[GGA-PBEsol] sodium lithium cesium sulfide NaLiCs2S2 in #12: average distance from the Cs site to its first coordination shell = 3.391 Å
[r2SCAN meta-GGA] Cs2HSeI in #11: average distance from the Cs site to its first coordination shell = 3.659 Å